optB88-vdW//rev-vdW-DF2 predicts that the fragmentation of surface-bound Al(CH3)3 into surface-bound Al(CH3)2 and CH3 on the (211) face of rhodium initially covered by 7.5 CH3/nm² (periodic surface cell of 1.07 square nanometres) (remark: the same calculation in rev-vdW-DF2 missed its lab check on clean surfaces' barriers; an adsorbed state may be short-lived; it may split as it lands; the layer rearranges into a higher form than its reference, and a lower one may exist) has an activation barrier from the adsorbed reactant of 1.25 eV.